Mn2CoRu (P4/mmm) by DFT-r2SCAN → permittivity at 633 nm (ε1) 4.3, permittivity at 633 nm (ε2) 23